Calculated properties

NiFe (P6̄m2), (112̄0) face, t_film = 7.4 Å; PBEsol; mean nearest-neighbour distance: 2.412 Å; slab thickness between the outermost nuclei: 6.100 Å; shortest interatomic distance: 2.405 Å